Simulation summary

GGA-PBEsol predicts that randomly placed B atoms on Si sites in orthorhombic titanium disilicide (space group Fddd) (defect-to-lattice-site ratio 6.2:100, corresponding to 9% of the silicon positions) has a minimum B–B nearest-neighbor distance of 1.71 Å, a shortest B–Ti distance of 2.35 Å, a shortest B–Si distance of 1.97 Å, a minimum Ti–Ti nearest-neighbor distance of 2.92 Å, a shortest Ti–Si distance of 2.40 Å and a minimum Si–Si nearest-neighbor distance of 2.38 Å.
GGA-PBEsol gives randomly placed interstitial B atoms in Ta (space group Im-3m) (6.0 per 100 lattice sites) a minimum B–B nearest-neighbor distance of 2.98 Å, a shortest B–Ta distance of 2.07 Å and a minimum Ta–Ta nearest-neighbor distance of 2.57 Å.